## C1 F1 O3 Tl3 (space group P6_3/m, hexagonal)
DFT (r2SCAN) results
remark: has imaginary modes
high-frequency dielectric constant: 4.21
RI: 2.05
optical birefringence: 0.198
R (below E_g): 0.119
electronic polarizability: 18.1 Å³ per formula unit
highest polar LO phonon frequency: 1426 cm⁻¹